Calculated properties

r2SCAN meta-GGA gives lithium boron nitride (Li₃BN₂) (No. 136) a net magnetic moment μ of 0.00 μ_B/atom.
HSE06+D3 gives CaAl2Si2As2 (R-3m) a net magnetic moment μ of 0.00 μ_B/atom.
r2SCAN meta-GGA predicts that ordered W₀.₃₁₂₅Mo₀.₆₈₇₅ (No. 6) has a net magnetic moment μ of 0.00 μ_B/atom.
r2SCAN meta-GGA gives TaSbO₄ (No. 9) a net magnetic moment μ of 0.00 μ_B/atom.